First-principles data

an As DB (neighbors: 2 Ga, 1 Al) near the Al2O3/GaAs(001) interface (As-terminated GaAs) (1.0 Å into the GaAs from interface 2, the lower As-terminated (001) face of GaAs against Al2O3, total charge 0, reaction: As-H + H2O → As-OH + H2) was studied in HISS (remark: one path at one site in one model; not checked against measurements), where its energy of the initial state relative to the neutral passivated site alone and H2O in the gas equals -0.02 eV and its energy of the final state relative to the neutral passivated site alone and H2O in the gas equals -0.19 eV.
Within RPBE, a near-interface Si dangling bond with three Si back-bonds at HfO2/Si(001) (0.6 Å into the Si from interface 1, the upper (001) face of Si against HfO2, total charge 0, reaction: Si-H + H2O → Si-OH + H2) (remark: one path at one site in one model; not checked against measurements) is found to have an energy of the initial state relative to the neutral passivated site alone and H2O in the gas of 0.75 eV, an energy of the transition state relative to the neutral passivated site alone and H2O in the gas of 2.34 eV and an energy of the final state relative to the neutral passivated site alone and H2O in the gas of 0.82 eV.